{"formula": "Bi2LaLi", "sg": "P4/nmm", "xc": "r²SCAN+rVV10", "nearest-neighbour Li–Bi distance [angstrom]": 2.86, "NN Bi–Bi separation [angstrom]": 3.18, "nearest-neighbour La–Bi distance [angstrom]": 3.37}
{"formula": "Ga2AuNi2", "sg": "P4/mbm", "xc": "DFT (r2SCAN)", "intraband plasma frequency [eV]": 5.16, "√⟨v_F²⟩ [×10⁵ m/s]": 5.86, "interconnect figure of merit ρλ [×10⁻¹⁶ Ω m²]": 12.3, "lowest plasma frequency ω_p [eV]": 4.85, "maximum Drude plasma frequency [eV]": 5.72, "resistivity × MFP along the best axis [×10⁻¹⁶ Ω m²]": 7.99}
{"formula": "Ga2PbSe2S2", "sg": "Cccm", "xc": "r²SCAN+rVV10", "Se 4p electron count per atom (filled states)": 4.5, "VBM-referenced center of mass of the occupied Se 4p partial DOS [eV]": -1.93, "S 3p electron count per atom (filled states)": 4.6, "VBM-referenced center of mass of the occupied S 3p partial DOS [eV]": -2.13}
{"formula": "K2Ca6Si4O15", "sg": "P2/c", "xc": "DFT (r2SCAN)", "zz component of the K electric-field-gradient tensor in its principal axis system [×10²¹ V/m²]": 2.11, "EFG asymmetry parameter η at the K site": 0.37, "K quadrupolar coupling magnitude [MHz]": 3.08, "frequency of the uppermost K NQR line [MHz]": 1.58}
{"formula": "Bi4O7", "sg": "P-1", "xc": "r²SCAN + spin-orbit coupling", "hole-band spin splitting [meV]": 0.00, "valence-band spin-splitting strength α_v [eV Å]": 0.00, "conduction-band spin splitting [meV]": 0.00, "coefficient α of the linear-in-k spin splitting in the conduction band [eV Å]": 0.00}
{"formula": "Sn2InMg", "sg": "Cmcm", "xc": "DFT (r2SCAN)", "In 5s electron count per atom (filled states)": 1.6, "centre of gravity of the occupied In 5s states with respect to the Fermi energy [eV]": -4.60, "In 5p electron count per atom (filled states)": 1.8, "centre of gravity of the occupied In 5p states with respect to the Fermi energy [eV]": -3.32, "Sn 5s electron count per atom (filled states)": 1.6, "centre of gravity of the occupied Sn 5s states with respect to the Fermi energy [eV]": -6.87}
{"formula": "Ag3Sb4S8", "sg": "C2/m", "xc": "DFT (r2SCAN)", "nearest-neighbour Ag–S distance [angstrom]": 2.67, "nearest-neighbour Sb–S distance [angstrom]": 2.69}
{"formula": "RbYGeSe3", "sg": "P21/m", "xc": "r²SCAN+rVV10", "zz component of the Rb electric-field-gradient tensor in its principal axis system [×10²¹ V/m²]": -3.22, "EFG asymmetry parameter η at the Rb site": 0.35, "Rb quadrupolar coupling magnitude [MHz]": 10.4, "frequency of the uppermost Rb NQR line [MHz]": 5.30, "zz component of the Y electric-field-gradient tensor in its principal axis system [×10²¹ V/m²]": 0.69, "EFG asymmetry parameter η at the Y site": 0.84}
{"formula": "ZrTiAl2", "sg": "P4/mmm", "xc": "DFT (r2SCAN)", "C_abs/V of a small sphere in water (400–700 nm) [μm²/μm³]": 16, "C_abs/V of a small sphere in water (700–1350 nm) [μm²/μm³]": 6.8}
{"formula": "PtFeBa2O6", "sg": "R-3m", "xc": "r²SCAN+U", "magnetization [T]": 0.085, "spin polarization at E_F [%]": -97}
{"formula": "InZn4Sr5", "sg": "P4/mmm", "xc": "DFT (r2SCAN)", "Zn 3d electron count per atom (filled states)": 10, "centre of gravity of the occupied Zn 3d states with respect to the Fermi energy [eV]": -7.18, "In 5s electron count per atom (filled states)": 1.7, "centre of gravity of the occupied In 5s states with respect to the Fermi energy [eV]": -5.11, "In 5p electron count per atom (filled states)": 2.9, "centre of gravity of the occupied In 5p states with respect to the Fermi energy [eV]": -1.15}
{"formula": "Ni13Tm4C4", "sg": "Cmmm", "xc": "DFT (r2SCAN)", "C_abs/V of a small sphere in water (400–700 nm) [μm²/μm³]": 18, "C_abs/V of a small sphere in water (700–1350 nm) [μm²/μm³]": 5.8}
{"formula": "Al5Rh3Mg2", "sg": "C2/c", "xc": "DFT (r2SCAN)", "C_abs/V of a small sphere in water (400–700 nm) [μm²/μm³]": 17, "C_abs/V of a small sphere in water (700–1350 nm) [μm²/μm³]": 5.4}
{"formula": "UHO", "sg": "F-43m", "xc": "DFT (r2SCAN)", "U 6d electron count per atom (filled states)": 1.7, "centre of gravity of the occupied U 6d states with respect to the Fermi energy [eV]": -5.28, "U 5f electron count per atom (filled states)": 3.1, "centre of gravity of the occupied U 5f states with respect to the Fermi energy [eV]": -0.79, "O 2p electron count per atom (filled states)": 4.6, "centre of gravity of the occupied O 2p states with respect to the Fermi energy [eV]": -5.82}
{"formula": "Mo6W3V2Ta", "sg": "Cmmm", "xc": "DFT (r2SCAN)", "mean Ta Bader volume [Å³]": 16.4, "mean V Bader volume [Å³]": 11.6, "mean W Bader volume [Å³]": 16.3, "mean Mo Bader volume [Å³]": 16.2}
{"formula": "Cu2RhMg3", "sg": "P4/mmm", "xc": "DFT (r2SCAN)", "L* value": 88, "a* coordinate in CIELAB color space": 2, "b*": 9, "chroma C*": 9}
{"formula": "TaFeNiPt", "sg": "Pmmm", "xc": "DFT (r2SCAN)", "zz component of the Ni electric-field-gradient tensor in its principal axis system [×10²¹ V/m²]": 1.48, "EFG asymmetry parameter η at the Ni site": 0.19, "Ni quadrupolar coupling magnitude [MHz]": 5.80, "frequency of the uppermost Ni NQR line [MHz]": 2.91}
{"formula": "V2TaZrGe2", "sg": "P4mm", "xc": "DFT (r2SCAN)", "avg. Im ε_inter for λ from 800 to 2500 nm": 40}
{"formula": "MoTlOI4", "sg": "C2", "xc": "hybrid DFT (HSE06)", "computed min. direct gap [eV]": 1.26}
{"formula": "Cu3Ni", "sg": "P2/m", "xc": "DFT (r2SCAN)", "Ni 3d electron count per atom (filled states)": 9.0, "centre of gravity of the occupied Ni 3d states with respect to the Fermi energy [eV]": -1.42, "Cu 3d electron count per atom (filled states)": 9.8, "centre of gravity of the occupied Cu 3d states with respect to the Fermi energy [eV]": -3.00}
{"formula": "AgCuY", "sg": "C2/m", "xc": "DFT (r2SCAN)", "C_abs/V of a small sphere in water (400–700 nm) [μm²/μm³]": 25, "C_abs/V of a small sphere in water (700–1350 nm) [μm²/μm³]": 5.5}
{"formula": "CaCu2BS4", "sg": "I-42m", "xc": "DFT (r2SCAN)", "remark": "metallic, and in good metals electrons carry most of the heat", "B/G ratio": 2.32, "longitudinal elastic wave velocity (v_l) [km s⁻¹]": 5.78, "speed of sound (transverse waves) [km s⁻¹]": 3.03, "v_m [km s⁻¹]": 3.38, "Debye temperature θ_D [K]": 395, "minimum lattice thermal conductivity κ_min [W/(m·K)]": 1.0}
{"formula": "C5H4CuO4", "sg": "P41212", "xc": "r²SCAN+rVV10", "O 2p electron count per atom (filled states)": 4.7, "VBM-referenced center of mass of the occupied O 2p partial DOS [eV]": -4.13}
{"formula": "Ba2BiAlO6", "sg": "R-3m", "xc": "r²SCAN shifted to the HSE06 gap", "long-wavelength index of refraction": 2.03, "electronic part of the relative permittivity (ε_el)": 4.13, "589 nm refractive index": 2.11, "birefringence Δn at long wavelengths": 0.013, "double refraction for 589 nm light": 0.012, "E_onset (direct absorption, α = 1/μm) [eV]": 3.04}